Calculated properties

Si3H8 adsorbate on the Si termination of Mo3Si(110) with an existing PF3 adlayer (3.7 PF3 nm⁻²), periodic surface cell of 1.35 square nanometres
functional: rev-vdW-DF2
remark: this method missed its lab check on clean surfaces; the layer rearranges into a higher form than its reference, and a lower one may exist
ΔE_ads (negative for stable adsorption): -1.41 eV

C2H6 on fluorinated cubic bixbyite In2O3(111) with F_br at 3.4 nm⁻², molecular adsorption, coverage 0.56 nm⁻²
functional: RPBE-D3//r2SCAN+rVV10
remark: not checked against measurements
binding energy to the surface (negative if bound): -0.32 eV